Computed values

compound  space group  system  functional  remark  electronic density of states near the Fermi level (within about 0.4 eV) [states/eV per atom]
orthorhombic SrIrO₃  -  -  MS-B86bl  -  0.617
Y₄CNSe₂  No. 10  neutral nitrogen-site vacancy, periodic cell with 32 atoms  r²SCAN+D3(BJ)  -  0.290
ZrTa2C3  C2/c  neutral Ta-on-Zr antisite, 36-atom cell  HISS+SOC  -  0.228
Pt2CoAl3  P4/mmm  -  r²SCAN-L  -  0.451
TaMo₃  No. 123  neutral tantalum on the molybdenum site (next to 8 Mo), periodic cell with 32 atoms  r²SCAN  -  0.496
rock-salt InP  No. 225  platinum-on-indium substitution, 1 out of 16  r²SCAN  -  0.402
TiCu₆Al₆  No. 12  -  mBEEF  -  0.310
HfPt₄Se₁₀  No. 164  neutral selenium-site vacancy (site 2 of 5), periodic cell with 45 atoms  r²SCAN+D3(BJ)  -  0.199
A15 Ti₃Au  -  zinc-on-titanium substitution, 1 out of 24  DFT-LDA  doubtful: the average over energy may be far from the value at the Fermi level itself, and can even change the other way  1.134
WIr₇  No. 225  neutral tungsten on the iridium site (next to 12 Ir), periodic cell with 32 atoms  vdW-DF-C09  -  0.765
Hf₅Sn₄  No. 193  antimony-on-tin substitution (8-fold site), 1 out of 16  r²SCAN+rVV10  -  0.449
CoPtNiSi3  R3m  neutral Pt vacancy, 24-atom cell  HSE  -  0.366